First-principles data

When β-silicon carbide ((001)-plane biaxial strain: +1.5%) is calculated with MACE-MPA-0 (machine-learned potential), the strain-induced change in total energy is 5.119 meV/atom and the average in-plane stress (σ$_{xx}$ + σ$_{yy}$)/2 (tensile > 0) is 5.115 GPa.